Simulation summary

compound & symmetry & system & theory & remark & result \\
\hline
K2Li2TiSe4 & C222 & under +0.75% shear between [100] and [001] & B3LYP & - & calculated smallest direct gap 3.076 eV \\
Zr3NbZn2 & P4/mmm & - & HSE06 & - & incompressibility 107 GPa \\
Pb3SnS4 & Amm2 & +1.6% (001) biaxial strain & r2SCAN+rVV10 & - & a-axis length 8.540 angstrom; b-axis lattice constant 4.179 angstrom; c-axis lattice parameter 11.62 angstrom; volumetric mass density 6.955 g/cc; nearest-neighbor distance averaged over all atoms 2.646 angstrom; d_min(Pb–first shell) 2.661 angstrom \\
LiAgGa2Te4 & I-4 & - & r2SCAN+SOC & - & electron band mass 0.15 m_e \\
α-GeTe & R3m & +3% uniaxial strain along [11-20] & r²SCAN & - & energy relative to the unstrained structure 5.042 meV/atom; uniaxial normal stress (compression negative) 2.013 GPa \\
Y3Fe2Zn & P4/mmm & - & PBEsol & doubtful: it relaxed to a cell whose proportions differ from the given one's by over 8%; without LO-TO splitting & highest Γ-point phonon frequency 181 1/cm \\
ScCu5 & F-43m & - & PBEsol & - & D(E) averaged from about 0.2 eV below to about 0.2 eV above EF 0.598 states/eV per atom \\
Cu2SiO3 & Imm2 & - & PET-OMat-S (machine-learned potential) & - & volume per atom 11.1 Å^3/atom \\
InGa3P3Sb & P3m1 & -0.8% (11-20) biaxial strain & HSE06 & - & calculated smallest direct gap 0.304 eV; energy relative to the unstrained structure 1.556 meV/atom; average in-plane stress (tensile positive) -1.300 GPa \\
KLiI2 & Cmcm & - & r²SCAN & - & ΔHf -1.65 eV/atom \\
EuMn2P2 & P-3m1 & - & SOGGA & - & D(E) averaged from about 0.2 eV below to about 0.2 eV above EF 0.864 states/eV per atom; spin polarization near EF 41.08 %; largest local magnetic moment (spin contribution) 6.383 Bohr magnetons \\
Mg3NiO4 & Pm-3m & uniaxially strained by +3% along [110], zero transverse strain & r²SCAN & - & maximum zone-centre phonon frequency ω_max of the modelled cell 555.6 1/cm; largest local magnetic moment (spin contribution) 1.581 Bohr magnetons; energy relative to the unstrained structure 8.626 meV/atom; uniaxial normal stress (compression negative) 9.727 GPa \\
HfNbMn2 & P4/mmm & - & PET-OMat-S (machine-learned potential) & - & elastic constant C44 46.07 GPa; Poisson's ratio (Hill) 0.329; longitudinal sound velocity vl (polycrystalline) 4.960 km s⁻¹; transverse sound velocity vt of the polycrystalline aggregate 2.507 km s⁻¹; Debye temperature ΘD from the average sound velocity 338.7 K \\
Li6InSn & P-6m2 & - & MACE-MPA-0 (machine-learned potential) & - & ΔHf -0.27 eV/atom \\
In3Al4P7 & R3m & uniaxially strained by +3.6% along [1-100], zero transverse strain & PBEsol+D3(BJ) & - & calculated smallest direct gap 1.577 eV \\
AlRhPdZn & F-43m & - & r²SCAN & - & volumetric mass density 9.223 g/cc; nearest-neighbor distance averaged over all atoms 2.603 angstrom; a-axis length 6.012 angstrom; mean distance between the aluminum site and the 8 closest atoms 2.603 angstrom \\